Computed values

With LAK on r2SCAN geometries, we obtain for an O atom (bonded to 3 In and 1 Ga; 2.92 Å from the defect) at an O vacancy holding two H (charge 0; as two H on metals; the missing O was bonded to 2 In, 1 Ga and 1 Zn; nearest metals Ga at 1.8 Å, In at 2.2 Å, In at 2.3 Å, Zn at 2.3 Å and In at 3.6 Å) in amorphous InGaZnO4 quenched at 270 K/ps (remark: such values missed their lab check; a learned potential made the glass) an oxygen-17 quadrupolar coupling C_Q of 1.75 MHz.